First-principles data

hydroxylated m-HfO₂(001) with 7.6 bridging OH/nm², band of the O-H stretch of hydrogen-bonded OH bonded to two Hf (4 modes per cell), 1.1 nm² cell / HSE06-D3(BJ) (remark: not checked against measurements) / IIR per cell (E ⊥ surface): 23 km/mol
Ge(100)-2×1 saturated with one OH and one H per dimer (OH groups aligned on one side of the row), band of the twist of CH2 bonded to C and N (mixed with the rock of CH3 bonded to C; the lower in wavenumber of 2 such; 2 modes per cell) at the reacting site after the step O-H* + Hf(NEtMe)4 → O-Hf(NEtMe)3* + HNEtMe, 1.3 nm² cell / rev-vdW-DF2 (remark: not checked against measurements; the product may have lower forms) / IIR per cell (E ⊥ surface): 0.8 km/mol
Si(100)-(2×1), with one H on each dimer atom, band of the Si-Cl stretch of Cl bonded to Si (one mode per cell) at the reacting site after the step Si-H* + HfCl4 → Si-Cl* + HfHCl3, 1.2 nm² cell / r2SCAN+rVV10 (remark: not checked against measurements; the product may have lower forms) / IIR per cell (E ⊥ surface): 26 km/mol
amorphous InGaZnO₄ surface with 6.9 OH groups per nm², band of the wag of CH2 bonded to C and N (mixed with the umbrella of CH3 bonded to C; 2 modes per cell) at the reacting site before the step O-H* + O-SiH2(NEt2)* → (O)2SiH2* + HNEt2 (earlier: SiH2(NEt2)2 binds at O-H and loses NEt2 as HNEt2), 1.2 nm² cell / rev-vdW-DF2 (remark: not checked against measurements; one small patch, and a learned potential made the glass) / IIR per cell (E ⊥ surface): 6.7 km/mol
amorphous SiO₂ surface with 4.1 OH groups per nm², band of the Si-O stretch of OH bonded to Si (the lower in wavenumber of 2 such; one mode per cell) at the reacting site before the step O-H* + O-Hf(NEtMe)3* → (O)2Hf(NEtMe)2* + HNEtMe (earlier: Hf(NEtMe)4 binds at O-H and loses NEtMe as HNEtMe), 1.5 nm² cell / PBEsol (remark: not checked against measurements; one small patch, and a learned potential made the glass; less sure, as it couples to atoms that were held) / IIR per cell (E ⊥ surface): 6.8 km/mol
Rh(111) (clean), band of the skeletal bend at CH bonded to two C and Rh (the 2nd highest in wavenumber of 3 such; 2 modes per cell) at the reacting site before the step C5H5* + H* → CpH (earlier: CpH dissociates at a bond to H), 1.0 nm² cell / PBEsol (remark: not checked against measurements) / IIR per cell (E ⊥ surface): 0.0 km/mol
β-Si₃N₄(0001) (NH₂: 6.0 nm⁻², NH: 6.0 nm⁻²), band of the symmetric N-H stretch of weakly hydrogen-bonded NH2 bonded to Hf and Si (one mode per cell) at the reacting site before the step N-Hf(NH2)(NEtMe)2* + NH3 → N-Hf(NH2)2(NEtMe)* + HNEtMe (earlier: Hf(NEtMe)4 binds at N-H and loses NEtMe as HNEtMe, then NH3 replaces the grafted group's NEtMe with NH2, releasing HNEtMe), 1.5 nm² cell / PBEsol (remark: not checked against measurements) / IIR per cell (E ⊥ surface): 0.2 km/mol
(101̄0) surface of AlN with one OH group bonded to each outermost aluminum and one hydrogen atom to each outermost nitrogen, band of the bend of NH bonded to three Al (mixed with the Mo-O stretch of O bonded to Mo; the highest in wavenumber of 3 such; one mode per cell) at the reacting site after the step O-H* + MoO2Cl2 → O-MoO2Cl* + HCl, 0.9 nm² cell / r2SCAN+rVV10 (remark: not checked against measurements; the product may have lower forms) / IIR per cell (E ⊥ surface): 1.1 km/mol
amorphous Al₂O₃ surface with 7.2 OH groups per nm², band of the bend of OH bonded to two Al (the 3rd highest in wavenumber of 4 such; one mode per cell) at the reacting site after the step O-H* + HfCl4 → O-HfCl3* + HCl, 1.1 nm² cell / PBEsol (remark: not checked against measurements; one small patch, and a learned potential made the glass; other bonds also changed, which the equation doesn't show; the product may have lower forms; rough, from few k-points) / in-plane infrared intensity Ix + Iy per cell: 77 km/mol
bare Ru(0001), band of the symmetric C-H stretch of CH3 bonded to Al (one mode per cell) at the reacting site after the step AlMe2(OiPr) → AlMe(OiPr)* + Me*, 1.0 nm² cell / rev-vdW-DF2 (remark: not checked against measurements; the product may have lower forms) / IIR per cell (E ⊥ surface): 6.5 km/mol
W(110) (clean), band of the C-O stretch of CO bonded to Mo (the 3rd highest in wavenumber of 3 such; one mode per cell) at the reacting site after the step Mo(CO)6 → Mo(CO)5* + CO*, 1.1 nm² cell / rev-vdW-DF2 (remark: not checked against measurements; the product may have lower forms) / IIR per cell (E ⊥ surface): 38 km/mol
hydroxylated hexagonal La₂O₃(0001) at a coverage of 10.0 OH per nm², band of the antisymmetric La-O stretch of O bonded to three La and Si (mixed with the skeletal bend at Si bonded to three C and O; skeletal bend at La bonded to six O; one mode per cell) at the reacting site after the step O-H* + SiMe3(NMe2) → O-SiMe3* + HNMe2, 1.2 nm² cell / PBEsol (remark: not checked against measurements; one of several forms of this termination; the product may have lower forms; less sure, as it couples to atoms that were held; rough, from few k-points) / in-plane infrared intensity Ix + Iy per cell: 110 km/mol
pristine (010) face of beta-Ga₂O₃, band of the Hf-Cl stretch of Cl bonded to Hf (one mode per cell) at the reacting site after the step HfCl4 → HfCl3* + Cl*, 1.4 nm² cell / r2SCAN+rVV10 (remark: not checked against measurements; other bonds also changed, which the equation doesn't show; the product may have lower forms) / IIR per cell (E ⊥ surface): 19 km/mol
Mo(110) (clean), band of the wag of H bonded to Mo and Si (mixed with the motion of the slab's own bonds; one mode per cell) at the reacting site after the step Si2H6 → SiH3* + SiH3*, 1.1 nm² cell / r2SCAN+rVV10 (remark: not checked against measurements; the product may have lower forms) / IIR per cell (E ⊥ surface): 1.0 km/mol